Simulation summary

| crystal | symmetry | theory | smallest separation ΔE_min to the next band for near-edge hole states [eV] | absolute VBM offset between spin channels [eV] |
|---|---|---|---|---|
| BiTa3O10 | Pmm2 | DFT (r2SCAN) | 0.02 | 0.00 |